Calculations on the reaction HfCl4 → HfCl3* + Cl* at a full inhibitor layer of butylphosphonic acid (bound by BuPO3H2 → PC4H10O3* + ½ H2; 5.4 per nm²) on bare W(110) (1.48 nm² cell, gas at 10 Pa) with transition-state theory on optB88-vdW//r2SCAN+rVV10 (remark: not checked against measurements; from a constrained structure, not a true saddle; the inhibitors move aside, over an unknown barrier; the top may be a constrained point on the way into the layer; with estimated vibrations) yield an Arrhenius activation energy of the surface reaction starting from the adsorbed state at 250 °C of 1.97 eV, a log10 of the surface reaction rate constant relative to the adsorbed state, k in s⁻¹, T = 250 °C of -6.8 and a lg(rf / s⁻¹) per site, reverse reaction excluded, T = 250 °C of -14.7. With transition-state theory on ωB97M-V//r2SCAN+rVV10, we obtain for the reaction O-H* + MoOCl4 → O-MoOCl3* + HCl on hydroxylated monoclinic ZrO2(-111), with 4.5 bridging OH per nm² (1.33 nm² cell, gas at 10 Pa) (remark: r2SCAN+rVV10 missed its lab check on sticking probabilities; a lower path may exist; includes a rearrangement of the surface) an Arrhenius activation energy of the surface reaction starting from the adsorbed state at 250 °C of 0.56 eV and a log10 of the surface reaction rate constant relative to the adsorbed state, k in s⁻¹, T = 250 °C of 7.5. Calculations on the reaction Hf(NO3)4 → HfN4O12* (with its ring open) at a full inhibitor layer of butanethiol (bound by BuSH → C4H9S* + ½ H2; 6.1 per nm²), less one molecule per cell, on clean Cu(111) (1.48 nm² cell, gas at 10 Pa) with transition-state theory on optB88-vdW//r2SCAN+rVV10 (remark: not checked against measurements; from a constrained structure, not a true saddle; the adsorbed precursor is ionized, so this holds only at about one per cell; the inhibitors move aside, over an unknown barrier; the top may be a constrained point on the way into the layer; with estimated vibrations) yield an Arrhenius activation energy of the surface reaction starting from the adsorbed state at 250 °C of 2.25 eV and a log10 of the surface reaction rate constant relative to the adsorbed state, k in s⁻¹, T = 250 °C of -8.3. With transition-state theory on ωB97M-V//r2SCAN+rVV10, we obtain for the reaction N-H* + HfCl4 → N-HfCl3* + HCl at a full inhibitor layer of dichlorodimethylsilane (bound by SiMe2Cl2 + H* → SiC2H6Cl* + HCl; 2.6 per nm²), less one molecule per cell, on amorphous Si3N4 with 4.3 NH2 and 4.3 NH per nm² (1.16 nm² cell, gas at 10 Pa) (remark: not checked against measurements; from a constrained structure, not a true saddle; its edge-sharing tetrahedra may be unusually reactive; one patch of a glass that a learned potential made; the products lie above the transition state; the slab has a lower form; with estimated vibrations) an Arrhenius activation energy of the surface reaction starting from the adsorbed state at 250 °C of 1.21 eV, a log10 of the surface reaction rate constant relative to the adsorbed state, k in s⁻¹, T = 250 °C of 1.4 and a lg of the reactive collision probability at the surface at 250 °C of -0.1.